Q: What does OFR2 give for zirconium on the tungsten site (site 3 of 3) in C3 N4 Nb4 W3 (P3m1) (doped with 16.7% zirconium)?
A: The density of states within about 0.4 eV of the Fermi level is 0.257 states/eV per atom.

Task: estimate the DFT-PBEsol result for Al2 Ta1 Zn1 (P4/mmm).
Answer: density of states within about 0.4 eV of the Fermi level 0.437 states/eV per atom

Task: estimate the hybrid DFT (HSE06) result for Ge1 In4 La3 (I4/mcm).
Answer: density of states within about 0.4 eV of the Fermi level 0.515 states/eV per atom

Task: estimate the DFT-PBEsol result for Zr substituting for Ta in D022 TaAl3 (I4/mmm) (11.1% Zr).
Answer: density of states within about 0.4 eV of the Fermi level 0.206 states/eV per atom

Q: What does DFT (r2SCAN) give for V substituting for Mo (14-fold site) in Mo4Co3 (P6/mmm) (6.25% V)?
A: The density of states within about 0.4 eV of the Fermi level is 0.996 states/eV per atom.

Task: estimate the vdW-DF result for carbon on the boron site in B2 Rh5 Sc2 Ti1 (P4/mbm) (1 in every 8 substituted).
Answer: density of states within about 0.4 eV of the Fermi level 0.358 states/eV per atom

Q: What does DFT (r2SCAN) give for W7Mo5 (Cmmm)?
A: The density of states within about 0.4 eV of the Fermi level is 0.513 states/eV per atom.

Task: estimate the r2SCAN+SOC result for Ag3 Zn2 (C2/m).
Answer: density of states within about 0.4 eV of the Fermi level 0.243 states/eV per atom